[DFT-PBEsol] Hf2TiPt9 (P4/mmm), neutral Ti on the Hf site, supercell size: 24 atoms: density of states N(E) averaged over approximately E_F ± 0.4 eV = 0.521 states/eV per atom